Computed values

Within MS-B86bl, Al4GaN8Sc3 [Cm] (+2% equibiaxial strain in (010)) is found to have a hole mass (harmonic mean over directions) of 1.153 m_e.
Within optB86b-vdW, C2Cl4N3P [Cmcm] (-0.5% equibiaxial strain in (001)) is found to have a calculated band gap of 3.7 eV.
AgMnTiSe4 [C2/m] (on the lattice of AgMnTiS4) was studied in PBEsol, where its density of states within about 0.4 eV of the Fermi level equals 0.570 states/eV per atom and its largest spin moment on one atom equals 2.381 μB.
Within PBEsol, Al3NbRu4 [Cmmm] (-0.8% equibiaxial strain in (100)) is found to have a volume of 14 Å³ per atom.
C7H6Bi2 [P21] was studied in r2SCAN+D3(BJ), where its energy of formation equals 0.2 eV per atom.
BPt2 [Pnnm] (at 16 GPa) was studied in SCAN, where its calculated band gap equals 0.0 eV.
FLi3S3Te [R3m] was studied in HSE06, where its energy of formation equals -1.3 eV per atom.
Within r²SCAN, Mo5Ni2Pt3 [Cm] (at 10 GPa) is found to have a calculated band gap of 0.0 eV.
Hf3SnSe7Te [P3m1] (+2.4% biaxial strain in the (0001) plane) was studied in r2SCAN+rVV10, where its volume equals 27 Å³ per atom.
Within CHGNet 0.3.0 (machine-learned potential), KErS2 [P63/mmc] is found to have a shear modulus (Hill average) of 15.02 GPa, a Young's modulus (Hill average) of 40.14 GPa, an elastic constant C11 of 63.73 GPa, an elastic constant C12 of 31.98 GPa, an elastic constant C13 of 30.50 GPa and an elastic constant C33 of 55.08 GPa.
Fe7Ru [Fm-3m] was studied in r²SCAN, where its net moment equals 2.7 μB per atom.
Mg3ZnO4 [Cmmm] (on the lattice of Mg3MnO4) was studied in r2SCAN+rVV10, where its mean electron mass equals 0.32 electron masses.
AlGa7Se6Te2 [P3m1] (at 6 GPa) was studied in rev-vdW-DF2, where its volume equals 23 Å³ per atom.
GaIn2SSe2 [P3m1] was studied in rev-vdW-DF2, where its bulk modulus equals 28 GPa.
Within r²SCAN, Sr2In2O2S3 [C2/m] is found to have a density of 4.645 g/cm³, a mean distance to the nearest neighbour of 2.346 Å, a lattice constant a of 12.64 Å, a lattice constant b of 3.902 Å, a lattice constant c of 9.425 Å and a β of the conventional cell of 124.9 °.
TaW5 [P4/mmm] (+2% equibiaxial strain in (001)) was studied in SCAN, where its volume equals 16 Å³ per atom.